At the r2SCAN level, orthorhombic Fe2FrTe3 (Cmcm) shows a MFA critical temperature Tc of 1540 K, a Curie–Weiss temperature of -864 K, a spin wave (SW) bandwidth WSW of 258 meV and a highest magnon speed of 75 km/s. According to r²SCAN+rVV10, orthorhombic La2GeBi (Cmcm) has a theoretical density of 7.30 g cm⁻³. At the r²SCAN+rVV10 level, monoclinic Bi4IrBr2 (C2/m) shows a g(EF) of 0.069 per eV per atom. At the r²SCAN+rVV10 level, rhombohedral Y8Ge3AsTe4 (R-3m) shows an ωp of 2.72 eV, a √⟨v_F²⟩ of 6.80 ×10⁵ m/s, a ρ·λ of 45.6 ×10⁻¹⁶ Ω m², a min. plasma freq. of 2.52 eV, a maximum plasma energy ħω_p of 2.81 eV and a ρλ along the most favorable axis of 43.4 ×10⁻¹⁶ Ω m².